DFT results

[LAK with a full core hole on r2SCAN geometries] amorphous In-Zn oxide (In:Zn = 1:3), O atom (neighbours Zn at 1.99 Å (which has 4 O), In at 2.06 Å (4 O), In at 2.18 Å (5 O), In at 2.44 Å (5 O); 2.7 Å from the defect) at an O vacancy (charge 0; the missing O was bonded to 2 In and 1 Zn; nearest metals Zn at 1.6 Å, In at 1.9 Å, In at 2.3 Å, Zn at 2.7 Å and Zn at 3.1 Å), 1 eV broadening, energy scale calibrated to ZnO's measured peak (remark: such values missed their lab check; a learned potential made the glass; it may ionize in a larger cell): oxygen K-edge XAS onset (0.25 Mb cross-section threshold) = 531.23 eV, O K-edge XAS centroid (528–548 eV) = 538.15 eV, photon energy hν of the single maximum in the O K-edge photoabsorption cross-section = 536.4 eV
[HSE06//r2SCAN+rVV10] hydroxylated monoclinic ZrO2 (-111) slab, 4.5 bridging OH per nm², 0.8 OH per nm² replaced by F, 1.33 nm² slab cell: ΔE_vac vs. the unmodified surface (referenced to the potential deep in the slab) = 0.34 eV
[PBE0-D3(BJ)//ωB97X-D3(BJ)] gaseous SnMe2I, name: iododimethyltin (remark: not checked against measurements; probably a little low, as the bonds to iodine come out too short): vertical electron affinity EA_v = 1.60 eV, vertical electron detachment energy of the anion = 2.70 eV
[binary-encounter-Bethe (BEB) theory on Hartree-Fock orbitals with an ωB97M-V threshold] gaseous InOI, name: iodooxoindium (remark: not checked against measurements): k_iz (Maxwellian, T_e = 2 eV) = 4.8e-16 m³/s, k_iz (Maxwellian, T_e = 3 eV) = 3.4e-15 m³/s, k_iz (Maxwellian, T_e = 5 eV) = 1.9e-14 m³/s, k_iz (Maxwellian, T_e = 10 eV) = 8.5e-14 m³/s
[LAK on r2SCAN geometries] amorphous indium gallium zinc oxide with an atomic ratio of In:Ga:Zn = 4:1:1, In atom (bonded to 5 O at 2.09 to 2.16 Å), defect-free, melt-quenched sample 1 (remark: such values missed their lab check, which had only other elements; a learned potential made the glass): ¹¹⁵In quadrupolar coupling constant C_Q = 174 MHz
[r2SCAN with half a core hole] amorphous indium gallium oxide with an atomic In:Ga ratio of 1:1, O atom (of a hydroxyl; neighbours Ga at 1.94 Å (which has 5 O), In at 2.18 Å (6 O), In at 2.54 Å (6 O); H at 1.022 Å; 1.02 Å from the defect) at interstitial H (charge +1; as a hydroxyl; nearest metals Ga at 2.4 Å, Ga at 2.5 Å, In at 2.5 Å, In at 2.6 Å and Ga at 3.1 Å), 1 eV broadening, energies calibrated against the measured ZnO peak (remark: not checked against measurements; a learned potential made the glass): absolute height of the 1st of 2 peaks in the oxygen K-edge absorption spectrum = 0.99 Mb, X-ray absorption cross-section σ at the 2nd of 2 O K-edge peaks = 1.44 Mb
[r2SCAN ΔSCF on r2SCAN+rVV10 geometries] Ru(0001)-(2×2) with 0.25 ML of O in hcp sites, surface Ru atom (bonded to O and 9 Ru, and to F of the adsorbate; 1.1 Å below the adsorbate-free surface's top heavy atom) beside reacted SF6 (split into F3S (with no bond to the surface) and 3 × F (on Ru)), at a coverage of 0.99/nm² (remark: its lab check passed, but had no case like this; other products may be lower): Ru 3d5/2 XPS peak position on a Fermi-referenced binding-energy scale calibrated with one measured line = 280.20 eV, ΔBE(Ru 3d5/2) vs. the substrate peak = 0.21 eV, Ru 3d5/2 CLS in the initial-state approximation, relative to the substrate peak = 0.31 eV, final-state contribution to the Ru 3d5/2 core-level shift relative to the substrate peak = -0.10 eV
[binary-encounter-Bethe (BEB) theory on Hartree-Fock orbitals with an ωB97M-V threshold] gaseous CF3CHFCF3, name: 1,1,1,2,3,3,3-heptafluoropropane (remark: not checked against measurements; its ionization threshold is unsure): total electron-impact ionization cross section at 200 eV = 9.98 Å², total electron-impact ionization cross section at 500 eV = 6.80 Å², total electron-impact ionization cross section at 1000 eV = 4.39 Å²
[DFT-r2SCAN] ordinary Al–O bond in the vicinity of the interface of amorphous Al2O3 on amorphous In3GaZn2O8, 0.0 Å into the amorphous Al2O3 from interface 1, total charge 0, reaction: among the atoms of Al-O + H2, a step that breaks In-O, In-O, Zn-O, O-Al, O-Al, Al-O and H-H and forms Ga-H, Ga-O, In-H, Zn-O, Zn-O, O-Al, O-H and Al-O (remark: one path at one site in one model; a more direct path may be much lower; may include a change elsewhere in the stack; not checked against measurements): energy at the top of the minimum-energy path relative to the unreacted neutral site and isolated H2 = 3.21 eV
[DFT-r2SCAN] polar orthorhombic (Pca21) ZrO2 with Y on 6.25% of the cation sites and compensating vacancies on 1.56% of the O sites, clamped to the polar phase's (111) plane at -2% biaxial strain, in its own lowest orientation, one quasi-random Zr30Y2O63 cell (remark: not checked against measurements): total energy difference with respect to the Pca2_1 ferroelectric film = -0.7 meV per formula unit
[DFT-r2SCAN] amorphous In-Ga oxide (In:Ga = 3:1), O atom (bonded to 2 In and 1 Ga; 3.13 Å from the defect) at interstitial H (charge -1; as H on metal; nearest metals In at 1.8 Å, In at 2.0 Å, Ga at 2.8 Å, In at 3.0 Å and Ga at 3.1 Å) (remark: such values missed their lab check; a learned potential made the glass; usually not the lowest form at this charge): ¹⁷O quadrupole coupling constant (C_Q) = 5.58 MHz, electric-field-gradient (EFG) asymmetry η = 0.39
[optB88-vdW//rev-vdW-DF2] CH3N(ads) → CH2N(ads) + H(ads) on ε-TaN(10-11) (N termination) (remark: the same calculation in rev-vdW-DF2 missed its lab check): intrinsic activation energy of the surface step, from the adsorbed reactant = 0.85 eV
[r2SCAN+rVV10] Cl/Ge(100)-(2×1) with Cl-Ge-Ge-Cl dimers, etch step (*Ge)2(*GeCl)GeCl + H2O(g) → (*Ge)2GeCl(OH) + *GeHCl (H2O breaking the Ge-Ge dimer bond), A_cell = 1.28 nm²: r(Ge–O) (newly formed bond, product) = 1.79 angstrom, r(Ge–H) (newly formed bond, product) = 1.52 angstrom
[scalar-relativistic r2SCAN] neutral Sr atom interacting with a neutral W atom in vacuum, lowest-energy electronic solution found: HOMO energy at 2.4 Å = -2.63 eV, HOMO energy at 2.6 Å = -3.28 eV, HOMO energy at 2.8 Å = -3.33 eV
[r2SCAN+rVV10] bare TiN(100) surface, RuO4 adsorbed on a full inhibitor layer of butylamine (bound by BuNH2 → C4H10N* + ½ H2; 5.6 per nm²), less one molecule per cell,, in-plane cell area 1.78 nm² (remark: the adsorbed precursor has a lower state, perhaps behind a barrier): shortest O–H distance between the molecule and an inhibitor (O in the molecule, H in the inhibitor) = 1.95 angstrom, minimum interatomic distance between O of the adsorbed molecule and Ti of the substrate surface = 1.81 angstrom, vertical distance of the precursor's Ru above the undisturbed layer's highest heavy atom = -2.8 angstrom, net molecular charge in the adsorbed state (Bader partitioning) = -1.39 e
[harmonic transition-state theory on optB88-vdW//rev-vdW-DF2] the reaction Ir(CH2CHCH2)3* + H* → Ir(CH2CHCH2)2* + CH3CHCH2* on Al/Ir-terminated IrAl(110) (remark: the same calculation in rev-vdW-DF2 missed its lab check on barriers; only an estimate, as no saddle converged): log10 of the forward rate constant in site⁻¹ s⁻¹ at 200 °C and unit coverages = 3.0, log10 of the forward rate constant in site⁻¹ s⁻¹ at 300 °C and unit coverages = 4.8, log10 of the forward rate constant in site⁻¹ s⁻¹ at 400 °C and unit coverages = 6.0
[transition-state theory on optB88-vdW//r2SCAN+rVV10] a-Al2O3 (7.2 OH/nm²), reaction O-H* + HfI4 → O-HfI3* + HI, surface cell area 1.11 nm², p = 10 Pa (remark: r2SCAN+rVV10 missed its lab check on sticking probabilities; a higher saddle may lie on the way; a lower path may exist; includes a surface proton's move; one patch of a glass that a learned potential made; other bonds change too; the slab has a lower form): Arrhenius activation energy at 250 °C, relative to the adsorbed state = 0.64 eV, decadic logarithm of the rate coefficient in s⁻¹ for reaction out of the adsorbed state at 250 °C = 6.3
[RPBE + dilute-defect thermodynamics] osmium monosilicide (Pm-3m), Os excess of 0.2 at.% (remark: the same calculation in r2SCAN missed its lab check on diffusion in compounds; uses lower magnetic states in which it wasn't relaxed): Arrhenius activation energy of Os antisite-vacancy pair diffusion at 300 °C, including defect formation and migration = 3.16 eV
[r2SCAN+rVV10] clean (010)-oriented NiSi surface (Pnma convention, b shorter than a and c), surface Si atom (bonded to 4 Ni and Si, and to Si of the adsorbate; 0.1 Å above the adsorbate-free surface's top heavy atom) beside reacted SiHCl3 (split into Cl2HSi (on Ni and Si) and Cl (on Si)), at a coverage of 0.89/nm² (remark: the thin slab distorts; the surface is metastable, as it has a lower form; other products may be lower): shortest Si-Ni bond distance = 2.33 angstrom, largest bond length d(Si–Ni) = 2.42 angstrom, bond length d(Si-Si) = 2.45 angstrom, bond distance r(Si–Si) to the adsorbate = 2.31 angstrom
[ωB97M(2)//PBE0-D3(BJ)] gas-phase reaction Hf(CH3O)(MeCp)2(CH3) → Hf(cyclo[C(CH2)CHCHCHCH])(MeCp)(CH3) + CH3OH (remark: not checked against measurements): Δ_rH(298 K) = 231.7 kJ/mol
[transition-state theory on optB88-vdW//r2SCAN+rVV10] methylated amorphous SiO2 (a model of SiOCH), with 2.8 Si-CH3 and 1.4 OH per nm², reaction O-H* + Ru(acac)2(CO)2 → O-Ru(acac)(CO)2* + Hacac (Ru(acac)2(CO)2 = bis(acetylacetonato)dicarbonylruthenium), 1.45 nm² cell, gas at 10 Pa (remark: r2SCAN+rVV10 missed its lab check on sticking probabilities; one patch of a glass that a learned potential made; the slab may have a lower form): decadic logarithm of the rate coefficient in s⁻¹ for reaction out of the adsorbed state at 250 °C = 1.1
[ωB97M-V//r2SCAN+rVV10] atomic N adsorbed on bare amorphous InGaZnO4, coverage 0.86 per nm² (remark: not checked against measurements; one small patch, and a learned potential made the glass; a bond of the surface opens): adsorption energy E_ads (negative = exothermic) = -2.22 eV, adsorption energy E_ads, with ½ E(N2) as the adsorbate reference = 2.79 eV
[RPBE on rescaled rev-vdW-DF2 geometries] one Ru atom filling a single Sc vacancy 2.6 Å beneath the Al/Sc-terminated (111) facet of Al3Sc (remark: the same calculation in rev-vdW-DF2 missed its lab check on pure metals): Ru-for-Sc substitution energy vs. solid ruthenium and scandium = 0.70 eV, energy of the impurity at this site relative to the same kind of site 4.9 Å deep (negative means more stable here) = -0.69 eV
[PBE0-D3(BJ)//ωB97X-D3(BJ)] gas-phase dissociative ionization e⁻ + SiMeBr → SiBr⁺ + CH3 + 2 e⁻ (remark: not checked against measurements): 0 K thermochemical threshold energy = 10.40 eV
[HSE06-D3(BJ)//r2SCAN+rVV10] otherwise clean adatom-reconstructed Si(111)-2×2 surface, reaction H* + H* → H2(g) (recombinative desorption) at an adatom and the nearest rest atom (Ge-H and Ge-H), in-plane supercell area 1.54 nm² (remark: not checked against measurements; includes a rearrangement after desorption): energy needed to release the adsorbed product into the gas phase = -0.20 eV
[r2SCAN on r2SCAN+rVV10 geometries] adsorbate-free CoSi2(111) cut to expose an intact Si-Co-Si sandwich layer, C atom (bonded to H, N and C) of intact adsorbed pyrrole, at a coverage of 0.91/nm²: Bader effective charge of carbon in the ground state = 0.44 e, Bader charge on core-ionised C, counting the hole's positive charge = -0.74 e, number of electrons gained by the adsorbate on core-hole formation from Bader analysis, which overestimates the charge transfer = 0.80
[a collision-limit estimate on PBE0-D3(BJ)] gas-phase reaction MoCpH(CO)3 → MoCp(CO)3 + H (remark: not checked against measurements): log₁₀ of the upper-bound high-pressure-limit rate coefficient in s⁻¹ at 200 °C = -13.9, log₁₀ of the upper-bound high-pressure-limit rate coefficient in s⁻¹ at 300 °C = -8.6, log₁₀ of the upper-bound high-pressure-limit rate coefficient in s⁻¹ at 400 °C = -4.9
[ωB97M-V/SMD//B3LYP-D4 with no outer waters] aqueous-phase [Hg(OH)(H2O)2]+, distorted T-shaped, singlet: WBI(Hg–OH) = 0.54, lowest Hg–OH2 Wiberg bond index = 0.04, WBI_max(Hg–OH₂) = 0.25
[ωB97M-V//r2SCAN+rVV10] otherwise H-covered 4H-SiC(0001) with bilayer steps, reaction Br* + H* → HBr(g) (recombinative desorption) at two neighbouring atoms of a step's edge (C-Br and C-H), 2.62 nm² cell (remark: not checked against measurements): ΔE to the non-interacting products (reaction energy) = 3.56 eV
[LAK on r2SCAN geometries] amorphous In-Ga-Zn oxide (In:Ga:Zn = 5:1:3), O atom (bonded to 3 In and 1 Zn; 3.64 Å from the defect) at interstitial H (charge -1; as a hydroxyl; nearest metals Zn at 2.4 Å, In at 2.5 Å, In at 2.6 Å, In at 2.9 Å and In at 3.1 Å) (remark: such values missed their lab check; a learned potential made the glass; it may ionize in a larger cell; metals trap two of the electrons, and in HSE06 such forms are almost never as stable as charge +1; includes a lasting rearrangement of the glass; the sign means little, as η is near 1): ¹⁷O quadrupole coupling constant (C_Q) = -1.97 MHz
[DFT-PBEsol] ZnO, layered hexagonal, buckling suppressed by constraint, In dopant on 4.17% and compensating V_cation on 2.08% of cation sites, relaxed lattice parameters and positions (zero stress), one Zn45In2O48 SQS, no configurational averaging (remark: not checked against measurements): lattice parameter a = 3.426 angstrom, c-axis lattice parameter = 4.493 angstrom
[DD-r2SCAN] aluminum nitride, Cd(Al), total spin moment of 1 μB in the 0 charge state and 0 μB in the -1 charge state (remark: such barriers missed their lab check, and real ones can be far lower): Marcus-theory energy barrier to hole capture, initial charge -1 = 0.26 eV